Calculated properties

crystal & space group & case & method & ionisation energy [eV] \\
\hline
monoclinic Hf$_3$ZrN$_4$Cl$_4$ & Cm & 2D slab, 2 layers & optB88-vdW & 6.93 \\